Computed values

[r2SCAN] Ba₂AgF₈ (barium silver fluoride) (Immm, No. 71): phonon cutoff frequency = 603 cm^-1, maximum ω_LO(Γ) = 597 cm^-1, DOS-weighted average phonon frequency ω_av = 218 cm^-1, Debye temperature from the mean lattice vibrational frequency = 418 K, width of the widest forbidden frequency range between phonon bands = 99 cm^-1, vibrational energy at 0 K = 40.5 meV/atom
[r2SCAN+SOC] Cu₂WO₄ (copper tungsten oxide) (P-1, No. 2), hole carriers (remark: The undoped crystal's own electrons and holes change the coefficient by 10 μV/K or more up to 10¹⁹ per cm³ at 900 K, and the second set's often at heavier doping and lower temperature too. Those values, of which some even have their sign reversed, hang on the gap, and on giving electrons and holes the same relaxation time. r2SCAN usually makes a gap too narrow. HSE06 gives these bands a gap of 2.29 eV; The holes are so heavy that they may hop rather than move in bands, which the calculation assumes): (S²σ/τ)_max at T = 300 K = 4.6 ×10¹⁰ W/(m K² s), (S²σ/τ)_max at T = 600 K = 4.3 ×10¹⁰ W/(m K² s), (S²σ/τ)_max at T = 900 K = 4.4 ×10¹⁰ W/(m K² s)
[r2SCAN] MgO₁₀P₂Ti₂ (P2₁/c, No. 14): largest ω_LO among the polar modes = 1219 cm^-1
[r2SCAN] NiB (nickel boride) (Cmcm, No. 63): dν/dP of the highest-wavenumber mode = 3.5 cm-1/GPa, Grüneisen parameter of the highest-frequency mode = 1.21, smallest Gruneisen parameter of phonon modes at 50 cm-1 and above = 1.21, K_0 = 274 GPa